DFT results

According to vdW-DF2, a neutral vacancy on the Ba sublattice in AuBa2 in I4/mmm (27 atoms per supercell) has an average DOS within approximately ±0.4 eV of the Fermi level of 0.992 states/eV per atom.
According to HSE, the (11-20) surface of SrSn2Te3 in P-3m1 (6.8 Å film) has a calculated bandgap energy of 0.60 eV.
At the GGA-PBEsol level, a (001)-oriented O3PdRa2 surface in Immm (film thickness 20.2 Å) shows a work function φ of 2.06 eV.
According to HSE, Al2MgS2Se2 in C2 has a mean interatomic distance between selenium and its 3 nearest neighbouring atoms of 2.458 Å and a mean interatomic distance between sulfur and its 3 nearest neighbouring atoms of 2.329 Å.
At the r²SCAN level, Cu at the Ga position in GaGeLa in P3m1 (1 out of 8) shows a calculated energy separation between the highest filled and lowest empty states of 0.000 eV.
At the HSE level, Fe2Ga in P21/m shows a calculated bandgap energy of 0.00 eV.
According to r2SCAN+SOC, HfRuSi in Pnma has an E_form of -0.97 eV atom⁻¹.
According to HSE06+D3(BJ), a neutral vacancy on the Zr sublattice in HfS4Zr in C2/c (36-atom supercell, referenced to the pure elements) (remark: doubtful: it includes the strain energy of another functional's geometry) has a defect formation energy of 9.74 eV.
According to GGA-PBEsol, Si at the Mo position (4-fold site) in β′-MoO3 in P21/c (1 out of 8) has a net spin magnetic moment per cell of 2 Bohr magnetons and a highest spin moment of any atom of 0.658 Bohr magnetons.
At the r²SCAN level, a neutral vacancy on the Te sublattice (site 2 of 3) in HfSe3Te3Zr2 in P3m1 (36-atom supercell, referenced to the pure elements) (remark: doubtful: it includes the strain energy of another functional's geometry) shows a defect formation energy of 2.92 eV.
According to r²SCAN, Sc substituting for Zr (11-fold site) in Zr6AuBi2 in P31m (1 in 18) has a substitution energy of -0.18 eV.
At the r2SCAN+D3(BJ)+SOC level, a neutral B interstitial in Pt5ZnAs in P4/mmm (28-atom cell) shows an average DOS within approximately ±0.4 eV of the Fermi level of 0.268 states/eV per atom.